1. CN-functionalized 3C-SiC(111) surface (C face): LDA (remark: counted from the hydrogen-terminated face) induced surface stress -1.89 N/m